{"formula": "Ca2Zn3Al", "sg": "P63/mmc", "case": "(10-10) surface, 4.8 Å film", "xc": "PBEsol", "work function [eV]": 2.91}